DFT results

DFT (LDA) gives an I-for-Te substitution in antifluorite K2Te (1 in every 8 substituted) a calculated maximum gap around the Fermi energy of 1.789 eV and a calculated HOMO-LUMO gap of 0.000 eV.
In experiments on unstrained MgBr2 (P-3m1), the band gap is 8.2 eV. DFT-HSE06 gives CdI2-type MgBr2 [P-3m1, No. 164] ((0001) biaxial strain, ε_∥ = -0.5%) a calculated maximum gap around the Fermi energy of 5.668 eV and a calculated HOMO-LUMO gap of 5.668 eV.